Simulation summary

* Pb3Cd3(BO3)4 (space group P63/m, #176): r²SCAN shifted to the HSE06 gap n∞ 1.94, high-frequency dielectric constant 3.76, 589 nm refractive index 1.99, static electronic birefringence 0.009, birefringence Δn at 589 nm 0.013, Abbe number Vd 28
* AgBSe2 (space group C2/c): r²SCAN+rVV10 shifted to the HSE06 gap n∞ 2.73, high-frequency dielectric constant 7.43, 589 nm refractive index 3.01, static electronic birefringence 0.263, birefringence Δn at 589 nm 0.388, optical absorption edge at 1 μm⁻¹ (direct transitions only) 2.34 eV
* Ag2MnFe2(PO4)3 (space group C2/c): r²SCAN+U shifted to the HSE06 gap n∞ 2.15, high-frequency dielectric constant 4.62, 589 nm refractive index 1.75, static electronic birefringence 0.457, birefringence Δn at 589 nm 0.323, optical absorption edge at 1 μm⁻¹ (direct transitions only) 1.11 eV
* Mg3MnI8 (space group R-3m, #166): r²SCAN+U+rVV10 shifted to the HSE06 gap n∞ 2.08, high-frequency dielectric constant 4.31, 589 nm refractive index 2.14, static electronic birefringence 0.041, birefringence Δn at 589 nm 0.049, Abbe number Vd 23
* K2Ag2NpSe4 (space group C2/m, #12): r²SCAN+rVV10 shifted to the HSE06 gap n∞ 2.51, high-frequency dielectric constant 6.32, 589 nm refractive index 2.85, static electronic birefringence 0.269, birefringence Δn at 589 nm 0.485, optical absorption edge at 1 μm⁻¹ (direct transitions only) 1.67 eV
* Fr2Sr2BiSb (space group P4mm): r²SCAN shifted to the HSE06 gap + SOC n∞ 2.62, high-frequency dielectric constant 6.87, 589 nm refractive index 3.25, static electronic birefringence 0.048, birefringence Δn at 589 nm 0.031, optical absorption edge at 1 μm⁻¹ (direct transitions only) 1.49 eV
* TlAlO2 (space group Fd-3m, #227): r²SCAN shifted to the HSE06 gap + SOC n∞ 2.17, high-frequency dielectric constant 4.72, 589 nm refractive index 2.29, Abbe number Vd 13, optical absorption edge at 1 μm⁻¹ (direct transitions only) 3.43 eV, theoretical onset–gap separation (E_onset − E_gap) 0.63 eV
* ThNiSn (space group F-43m, #216): r²SCAN shifted to the HSE06 gap + SOC n∞ 5.19, high-frequency dielectric constant 27.0, 589 nm refractive index 3.67, optical absorption edge at 1 μm⁻¹ (direct transitions only) 0.35 eV, theoretical onset–gap separation (E_onset − E_gap) 0.09 eV, optical absorption edge at 10 μm⁻¹ (direct transitions only) 1.01 eV
* Li6NiO4 (space group Pmmn, #59): r²SCAN+U shifted to the HSE06 gap n∞ 1.71, high-frequency dielectric constant 2.94, 589 nm refractive index 1.74, static electronic birefringence 0.039, birefringence Δn at 589 nm 0.044, Abbe number Vd 35
* AgInSiSe4 (space group I-4, #82): r²SCAN+rVV10 shifted to the HSE06 gap n∞ 2.65, high-frequency dielectric constant 7.00, 589 nm refractive index 2.90, static electronic birefringence 0.055, birefringence Δn at 589 nm 0.038, optical absorption edge at 1 μm⁻¹ (direct transitions only) 2.42 eV
* Tl2La2PaS6 (space group C2/m, #12): r²SCAN+rVV10 shifted to the HSE06 gap n∞ 2.32, high-frequency dielectric constant 5.36, 589 nm refractive index 2.60, static electronic birefringence 0.102, birefringence Δn at 589 nm 0.285, optical absorption edge at 1 μm⁻¹ (direct transitions only) 2.15 eV
* KEuW2O8 (space group C2/c, #15): r²SCAN shifted to the HSE06 gap n∞ 1.97, high-frequency dielectric constant 3.87, 589 nm refractive index 2.01, static electronic birefringence 0.046, birefringence Δn at 589 nm 0.052, Abbe number Vd 31
* RbGeH3 (space group P21/m, #11): r²SCAN shifted to the HSE06 gap n∞ 1.87, high-frequency dielectric constant 3.49, 589 nm refractive index 1.96, static electronic birefringence 0.029, birefringence Δn at 589 nm 0.040, Abbe number Vd 11
* KBiHg2F8 (space group Pmmm, #47): r²SCAN shifted to the HSE06 gap n∞ 1.72, high-frequency dielectric constant 2.95, 589 nm refractive index 1.75, static electronic birefringence 0.025, birefringence Δn at 589 nm 0.029, Abbe number Vd 31
* K4SrU3O12 (space group Im-3m): r²SCAN shifted to the HSE06 gap + SOC n∞ 1.93, high-frequency dielectric constant 3.71, 589 nm refractive index 1.98, Abbe number Vd 23, optical absorption edge at 1 μm⁻¹ (direct transitions only) 3.64 eV, theoretical onset–gap separation (E_onset − E_gap) 0.22 eV
* AgZn2AlTe4 (space group I-42m, #121): r²SCAN+rVV10 shifted to the HSE06 gap n∞ 2.73, high-frequency dielectric constant 7.48, 589 nm refractive index 3.09, static electronic birefringence 0.006, birefringence Δn at 589 nm 0.050, optical absorption edge at 1 μm⁻¹ (direct transitions only) 2.17 eV